CaCuO2 [C2/m] by r2SCAN+U → magnetic moment 0.0 μB/atom
LaCo9Si4 [I4/mcm] by DFT (r2SCAN) → magnetic moment 0.7 μB/atom